DFT results

α-cristobalite SiO2(101) with 4.9 single silanols per nm², reaction O-H* + Ru(tmm)(CO)3 → O-Ru(CO)3(tmm·H)* (Ru(tmm)(CO)3 = tricarbonyl(trimethylenemethane)ruthenium) at a full inhibitor layer of (dimethylamino)trimethylsilane (bound by SiMe3(NMe2) + H* → SiC3H9* + C2H7N; 2.5 per nm²), 1.63 nm² cell, gas at 10 Pa; transition-state theory on optB88-vdW//r2SCAN+rVV10 (remark: not checked against measurements; from a constrained structure, not a true saddle; the product can fall back, so it assumes a further step that takes 1 s; with estimated vibrations); log10 of net reaction events per site per second at 150 °C, disregarding competing reactions -24.4; log10 of net reaction events per site per second at 250 °C, disregarding competing reactions -22.4; log10 of net reaction events per site per second at 350 °C, disregarding competing reactions -21.0
clean W(110) surface, reaction Hf(MeCp)2Me2 → C14H19Hf* + H* (by C-H scission; Hf(MeCp)2Me2 = dimethylbis(methylcyclopentadienyl)hafnium) at a full inhibitor layer of bis(dimethylamino)dimethylsilane (bound by SiMe2(NMe2)2 → SiC4H12N* + C2H6N*; 1.3 per nm²), supercell area 1.48 nm², p_gas = 10 Pa; transition-state theory on optB88-vdW//r2SCAN+rVV10 (remark: not checked against measurements; the inhibitors move aside, over an unknown barrier; with estimated vibrations); Arrhenius activation energy of the reaction from the adsorbed state at 250 °C 1.28 eV; common logarithm of the forward reaction rate coefficient (per second, from the adsorbed state) at 250 °C -1.0; log10 of the rate constant of the reverse reaction in s⁻¹ at 250 °C 6.6; log10 of the reaction probability at 250 °C -12.4
TiN(100) (clean surface), Mo(CO)6 adsorbed on a full inhibitor layer of trichloro(propyl)silane (bound by Si(nPr)Cl3 → SiC3H7Cl2* + Cl*; 1.7 per nm²), less one molecule per cell,, in-plane cell area 1.78 nm²; transition-state theory on rev-vdW-DF2//r2SCAN+rVV10 (remark: not checked against measurements; its electronic state is in doubt; with estimated vibrations); Arrhenius activation energy for molecular desorption (250 °C) 1.01 eV; log10[k_des,mol (s⁻¹)] at 150 °C 6.9; log10[k_des,mol (s⁻¹)] at 250 °C 9.2; log10[k_des,mol (s⁻¹)] at 350 °C 10.7
bare C54-phase TiSi2(001), H2 adsorbed on a full inhibitor layer of acetic acid (bound by AcOH → C2H3O2* + H*; 3.2 per nm²), in-plane cell area 1.57 nm²; rev-vdW-DF2//r2SCAN+rVV10 (remark: r2SCAN+rVV10 missed its lab check on layers' densities and losses; the slab has a lower form); adsorption energy of the intact molecule, negative when bound -0.10 eV
a-MoO3 with 4.1 OH/nm² (Mo native oxide model), reaction O-H* + HfCl4 → O-HfCl3* + HCl at a full inhibitor layer of pyridine (bound by pyridine → C5H4N* + H*; 2.0 per nm²), less one molecule per cell,, in-plane cell area 1.46 nm²; optB88-vdW//r2SCAN+rVV10 (remark: not checked against measurements; one patch of a glass that a learned potential made); reaction energy to the fully separated products, referenced to the separated reactants -0.98 eV
amorphous HfO2 film surface with an areal OH density of 6.7/nm², reaction Hf(NMe2)4 → HfC8H24N4(H)* (in which the surface's O-H bond parts, with what it took from the surface in brackets; Hf(NMe2)4 = tetrakis(dimethylamido)hafnium) at a full inhibitor layer of phenylphosphonic acid (bound by PhPO3H2 + OH* → PC6H5O3* + H* + H2O; 3.3 per nm²), less one molecule per cell,, supercell area 1.19 nm², p_gas = 10 Pa; transition-state theory on optB88-vdW//r2SCAN+rVV10 (remark: not checked against measurements; from a constrained structure, not a true saddle; one patch of a glass that a learned potential made; the product can fall back, so it assumes a further step that takes 1 s; the top may be a constrained point on the way into the layer; with estimated vibrations); log10 of net reaction events per site per second at 150 °C, disregarding competing reactions -5.6; log10 of net reaction events per site per second at 250 °C, disregarding competing reactions -8.5; log10 of net reaction events per site per second at 350 °C, disregarding competing reactions -10.4
amorphous WO3 with 4.1 OH per nm² (a model of tungsten's native oxide) on which MoOF4 has reacted with a surface O-H* to give O-MoOF3* and HF, reaction MoOF3* + H2 → MoHF3(OH)*, in-plane cell area 1.46 nm²; r2SCAN+rVV10 (remark: not checked against measurements; from a constrained structure, not a true saddle; one patch of a glass that a learned potential made; the precursor's own reaction is doubtful); transition-state energy relative to the adsorbed state 2.03 eV; energy of the transition state with respect to the separated reactants 1.91 eV
Si(100)-(2×1), with one OH and one H on each dimer, and every OH on the same side of the row, reaction O-[C3H9Si]* + HfCl4 → O-HfCl3* + [C3H9Si]Cl at a full inhibitor layer of (dimethylamino)trimethylsilane (bound by SiMe3(NMe2) + H* → SiC3H9* + C2H7N; 3.4 per nm²), less one molecule per cell,, 1.18 nm² cell, gas at 10 Pa; transition-state theory on rev-vdW-DF2//r2SCAN+rVV10 (remark: not checked against measurements; with estimated vibrations); common logarithm of the forward reaction rate coefficient (per second, from the adsorbed state) at 250 °C -6.4
clean Cu(111) surface, reaction Ru(tmm)(CO)3 → Ru(tmm)(CO)2* + CO* (Ru(tmm)(CO)3 = tricarbonyl(trimethylenemethane)ruthenium) at a full inhibitor layer of imidazole (bound by imidazole → C3H3N2* + ½ H2; 6.1 per nm²), supercell area 1.48 nm², p_gas = 10 Pa; transition-state theory on rev-vdW-DF2//r2SCAN+rVV10 (remark: not checked against measurements; a higher saddle may lie on the way; a product has no bond to the surface, and might desorb; a surface atom is drawn up, over an unknown barrier; from a constrained structure, not a true saddle; the product can fall back, so it assumes a further step that takes 1 s; with estimated vibrations); log10 of net reaction events per site per second at 150 °C, disregarding competing reactions -29.4; log10 of net reaction events per site per second at 250 °C, disregarding competing reactions -26.3; log10 of net reaction events per site per second at 350 °C, disregarding competing reactions -24.2
clean Pt(111) surface, reaction Ru(EtCp)(dmpd) → Ru(EtCp)* + dmpd* (Ru(EtCp)(dmpd) = (2,4-dimethylpentadienyl)(ethylcyclopentadienyl)ruthenium), supercell area 1.07 nm², p_gas = 10 Pa; transition-state theory on r2SCAN+rVV10 (remark: this method missed its lab check on sticking probabilities; a higher saddle may lie on the way; crowded by its periodic images; its electronic state is in doubt; the adsorbed molecule has a nearly broken bond; the saddle may be that of another motion; with estimated vibrations); log10 of net reaction events per site per second at 150 °C, disregarding competing reactions -4.4; log10 of net reaction events per site per second at 250 °C, disregarding competing reactions -0.9; log10 of net reaction events per site per second at 350 °C, disregarding competing reactions 1.4; log10 of net reaction events per site per second at 450 °C, disregarding competing reactions 2.7
Mo(110) with a (2×1) overlayer of 0.5 ML O in threefold hollow sites, tetrakis(dimethylamido)hafnium adsorbed on a full inhibitor layer of (dimethylamino)trimethylsilane (bound by SiMe3(NMe2) → SiC3H9* + C2H6N*; 1.1 per nm²), less one molecule per cell,, in-plane cell area 1.82 nm²; r2SCAN+rVV10; d(Hf_ads–Mo_surf), shortest 3.09 Å; d(Hf_ads–O_surf), shortest 2.18 Å; Δz of the precursor's Hf from the undisturbed layer's top heavy atom, positive above it -0.9 Å; adsorbate net charge from Bader analysis 0.27 e
F/NH-terminated amorphous Si3N4 (4.3 F nm⁻², 4.3 NH nm⁻²), reaction N-H* + Ru(EtCp)2 → N-Ru(EtCp)* + EtCpH (Ru(EtCp)2 = bis(ethylcyclopentadienyl)ruthenium), supercell area 1.16 nm², p_gas = 10 Pa; transition-state theory on ωB97M-V//r2SCAN+rVV10 (remark: r2SCAN+rVV10 missed its lab check on sticking probabilities; crowded by its periodic images; its edge-sharing tetrahedra may be unusually reactive; one patch of a glass that a learned potential made; the slab has a lower form); Arrhenius activation energy of the reaction from the adsorbed state at 250 °C 2.77 eV; common logarithm of the forward reaction rate coefficient (per second, from the adsorbed state) at 250 °C -13.8; log10 of the gross forward rate per site in s⁻¹ at 250 °C, not corrected for the reverse reaction -18.6